Simulation summary

According to r2SCAN+D4, triclinic Au(AsF₆)F₂ (No. 2) has a net moment of 0.0 μB per atom.
At the r²SCAN level, triclinic CdMo₆S₈ (No. 2) shows a net moment of 0.0 μB per atom.
At the PBE+D3 level, triclinic SeOBr₂ (seleninyl bromide) (No. 2) shows a net moment of 0.0 μB per atom.
According to PBE, rhombohedral Ta₂CN (No. 166) has a net moment of 0.0 μB per atom.
At the PBE level, orthorhombic HfO₂ (hafnium dioxide) (No. 60) shows a net moment of 0.0 μB per atom.
At the r2SCAN+rVV10 level, monoclinic AgAuIn₂Te₄ (No. 4) shows a net moment of 0.0 μB per atom.
At the r²SCAN level, LiBeGe (P-6m2) shows a net moment of 0.0 μB per atom.
According to r2SCAN+rVV10, TaPO2N2 (P4322) has a net moment of 0.0 μB per atom.
According to HSE06, monoclinic MgS₂O₇ (magnesium disulfate) (No. 8) has a net moment of 0.0 μB per atom.
According to r²SCAN, Mn9Ga7Ge4 (P4mm) has a net moment of 0.2 μB per atom.
According to r²SCAN, GdRu4Si4 (P4/nmm) has a net moment of 0.8 μB per atom.
According to r2SCAN+rVV10, orthorhombic KAuO₂ (potassium aurate(III)) (No. 47) has a net moment of 0.0 μB per atom.
According to r2SCAN+rVV10, rhombohedral TlAgPdBr₆ (No. 146) has a net moment of 0.0 μB per atom.
At the r2SCAN+U level, Fe3CrO6 (Cmc21) shows a net moment of 0.2 μB per atom.
At the r2SCAN+D3 level, monoclinic Na₂HfSe₃ (No. 12) shows a net moment of 0.0 μB per atom.
According to optB86b-vdW, monoclinic Tm(OH)₃ (thulium(III) hydroxide) (No. 9) (remark: 4f moments left out) has a net moment of 0.0 μB per atom.
According to r²SCAN, rhombohedral MnOs(CN)₂ (No. 166) has a net moment of 0.0 μB per atom.
According to r²SCAN, monoclinic AgInF₄ (No. 14) has a net moment of 0.0 μB per atom.
At the r2SCAN+U level, trigonal Rb₂FeO₄ (rubidium ferrate(VI)) (No. 164) shows a net moment of 0.0 μB per atom.
According to r2SCAN+U+rVV10, hexagonal RbVWBr₆ (No. 187) has a net moment of 0.0 μB per atom.
According to PBE, monoclinic LaLuNi₄B₄ (No. 5) has a net moment of 0.0 μB per atom.
According to r2SCAN+U, NaV2F6 (P42nm) has a net moment of 0.6 μB per atom.
According to r2SCAN+rVV10, orthorhombic BeGaReO₆ (No. 18) has a net moment of 0.0 μB per atom.
According to vdW-DF-cx, SnBr2 (Fm-3m) has a net moment of 0.0 μB per atom.
At the r²SCAN level, orthorhombic Mn₂CoGe₂ (No. 38) shows a net moment of 1.6 μB per atom.
According to r2SCAN+rVV10, cubic Rb₂Pb₂Se₃ (No. 199) has a net moment of 0.0 μB per atom.
According to r²SCAN, monoclinic Na₃Mn(CO₃)As (No. 4) has a net moment of 0.0 μB per atom.
At the PBE level, orthorhombic Nb₄O₅ (No. 65) shows a net moment of 0.0 μB per atom.
According to r2SCAN+U, monoclinic NiMn₂Cl₆ (No. 10) (remark: the magnetic order is undecided) has a net moment of 1.1 μB per atom.
At the r2SCAN+rVV10 level, rhombohedral LaBiTe₃ (No. 166) shows a net moment of 0.0 μB per atom.
According to r²SCAN, cubic Li₂Rh (No. 225) has a net moment of 0.0 μB per atom.
According to r²SCAN, trigonal NaMnIO₆ (No. 149) has a net moment of 0.0 μB per atom.